Calculated properties

With DFT (PBE), we obtain for MgCd₂Te₃ [No. 186] a lattice parameter a of 4.655 Å, a c lattice constant of 22.82 Å, a theoretical density of 4.901 g/cm3 and an average nearest-neighbor distance ⟨d_NN⟩ of 2.844 Å. Calculations on LuPt₂Ni₂In₄ [No. 194] with DFT (PBE) yield a formation enthalpy of -0.50 eV per atom.